DFT results

formula	case	method	atomic-sphere-projected spin magnetic moment of the tungsten at 152.23 fs into the trajectory [Bohr magnetons]	atomic-sphere-projected spin magnetic moment of the tungsten at 206.23 fs into the trajectory [Bohr magnetons]	atomic-sphere-projected spin magnetic moment of the tungsten at 272.23 fs into the trajectory [Bohr magnetons]
pristine W(110) after an uptake of 4.7 O atoms nm⁻²	recoil ejection of W from the surface, W launched straight out along the surface normal, E_recoil = 12.58 eV, 10×W-W + 2×W-O bonds, 1.15 Å under the highest atom, A = 0.85 nm², T = 0 K, one run	r2SCAN molecular dynamics	4.22	4.45	4.51